Simulation summary

compound, symmetry, case, theory, remark, result, experimental value
TlSe-type In0.5Ga0.5Se, -, started as P4/ncc, DFT-LDA, doubtful: it includes the strain energy of another functional's geometry, energy of formation -0.5 eV/atom, -
nickel tungstate, No. 13, -, SCAN, -, calculated band gap 1.9 eV, band gap = 2.97 eV (wolframite)
MnRu2As, No. 123, spins up-up-down, DFT-LDA, doubtful, energy relative to the parallel start 34.25 meV per Mn atom, -
MgBeSe2, No. 156, -, PBE0@PBE, -, calculated band gap 4.3 eV, -
Fe4IrRhSi2, No. 115, -, TM, -, density of states within about 0.2 eV of the Fermi level 0.372 states/eV per atom; spin polarisation near the Fermi level 26.33 %; largest spin moment on one atom 2.842 μB, -
Ca3ZnO, No. 221, -, optB86b-vdW, doubtful, transverse speed of sound in a polycrystal 3.443 km/s; elastic Debye temperature 405.3 K, -
Fe3Ir, No. 123, +3.6% biaxial strain in the (001) plane, TM, -, "density of states within about 0.2 eV of the Fermi level 0.625 states/eV per atom; mean Fermi velocity 3.469 10⁵ m/s; spin polarisation near the Fermi level -15.43 %; largest spin moment on one atom 2.785 μB; energy relative to the unstrained cell 28.17 meV/atom; mean in-plane stress, positive in tension 10.22 GPa", -
Nb8CuNi3, No. 12, -, MS-PBEl, -, density of states within about 0.4 eV of the Fermi level 0.791 states/eV per atom, -
Ca3MgGe6, Pm, -, r2SCAN meta-GGA, -, lattice constant a 6.728 Å; lattice constant b 4.295 Å; lattice constant c 9.180 Å; density 3.633 g/cm³; mean distance to the nearest neighbour 2.636 Å; β of the conventional cell 91.17 °, -
TaNb6WC4, No. 156, at 4 GPa, HSE06 hybrid DFT, -, density of states within about 0.4 eV of the Fermi level 0.280 states/eV per atom, -
Ni2Mo3O8, No. 186, -1% biaxial strain in the (0001) plane, HSE06 hybrid DFT, doubtful: a label or description may not fit the structure that was computed, net moment 0.3 μB/atom, -
NbMo2S3Se3, No. 156, -, DFT-LDA, -, density of states within about 0.2 eV of the Fermi level 0.313 states/eV per atom, -
ScHf2TaC4, P2/m, -, HSE06 hybrid DFT, -, density of states within about 0.2 eV of the Fermi level 0.103 states/eV per atom, -
C10H6O6, No. 15, -, DD-PBE0, -, calculated smallest direct gap 4.603 eV, -
Cd4Hg2SeTe5, No. 8, -, Stillinger-Weber (force field), -, lowest optical phonon at the zone centre (negative if imaginary) 42.92 cm⁻¹, -
ordered Cd0.5Zn0.5BeS2, No. 156, -, DFT (PBEsol), -, elastic constant C13 47.55 GPa; elastic constant C33 181.6 GPa; elastic constant C44 28.42 GPa; Poisson's ratio (Hill average) 0.305; longitudinal speed of sound in a polycrystal 5.749 km/s; transverse speed of sound in a polycrystal 3.047 km/s, -